Task: estimate the PBEsol on HSE06 geometries result for Os$_\text{Zr}$ in monoclinic ZrO$_2$ in P2$_1$/c (charge +2, spin 1, about C1 symmetry, nucleus: O with 1 Os at 2.09 Å, 3 Zr at 2.23 to 2.34 Å and 2 O at 2.38 to 2.39 Å, 2.09 Å from the atom with the most spin).
Answer: ¹⁷O isotropic hyperfine coupling constant 0.16 MHz, ¹⁷O anisotropic hfi parameter (A∥ − a)/2 2.33 MHz, ¹⁷O quadrupole coupling constant -5.74 MHz and ∫(ρ↑ − ρ↓) dV over the atom's Voronoi cell 0.020 electrons